First-principles data

isolated Cu adatom on monolayer WS2 under 1.5% biaxial tensile strain / r2SCAN+rVV10 / distance to the nearest S atom (at the easiest hop's saddle): 2.25 Å / height above the clean surface's outermost atom (at the easiest hop's saddle): 1.57 Å / Bader charge (at the easiest hop's saddle): 0.31 e / magnitude of its Hirshfeld spin moment (at the easiest hop's saddle): 0.42 μB